{"formula": "amorphous Ga-Zn oxide (Ga:Zn = 5:1)", "case": "Ga atom (neighbours O at 1.85, 1.85, 1.86 and 1.92 Å; nearest metal Ga at 3.00 Å; 2.15 Å from the defect) at an O vacancy with one H 2.3 Å away (charge 0; as H on metal; the missing O was bonded to 3 Ga; the metals nearest to the vacant site are Ga at 1.8 Å, Ga at 2.0 Å, Ga at 2.2 Å, Ga at 3.1 Å and Zn at 3.4 Å)", "xc": "DFT-r2SCAN", "remark": "not checked against measurements; a learned potential made the glass; this method's Ga and In couplings were 30 to 70% too small in two measured radicals; the isotropic part lacks core polarization; this form is never the stable one in HSE06", "isotropic average Tr(A)/3 of the ⁶⁹Ga hyperfine tensor [MHz]": 44.8, "⁶⁹Ga principal HFCC (smallest in magnitude) [MHz]": 33.3, "principal value of A(⁶⁹Ga) with the second-largest magnitude [MHz]": 37.2, "principal ⁶⁹Ga hyperfine coupling constant of largest magnitude [MHz]": 63.9}